First-principles data

compound	system	theory	remark	mean formation energy per adsorbate (3.2 per nm², against H2O(g), CH4(g), HF(g) and H2(g)) [eV]	mean formation energy per adsorbate (3.8 per nm², against H2O(g), CH4(g), HF(g) and H2(g)) [eV]
an adlayer of hfac on Ir(100)	1.86 nm² cell, hfac: hexafluoroacetylacetonate	optB88-vdW//rev-vdW-DF2	not checked against measurements; a forced packing, past saturation	8.56	9.18